Simulation summary

crystal; space group; method; remark; alloy formation enthalpy from the Pm-3m parent compounds LaAlO3 and YAlO3 [meV atom⁻¹]
tetragonal LaYAl2O6; P4/mmm; GGA-PBEsol; doubtful: it includes the strain energy of another functional's geometry; 4.259